First-principles data

- tetragonal In2 P1 Sb1 [P-4m2, #115]: GGA-PBEsol VRH shear modulus G 24.02 GPa, modulus of elasticity (Hill average) 62.50 GPa, maximum zone-centre vibrational frequency of the computational cell 283.6 1/cm, energy relative to the composition-weighted average of InP and InSb in their F-43m forms 49.19 meV atom⁻¹, Poisson's ratio (Hill) 0.301, polycrystalline longitudinal sound velocity 3.980 km s⁻¹